First-principles data

K8CaPo6 (I-42m) by r2SCAN+rVV10 → theoretical energy band gap 0.00 eV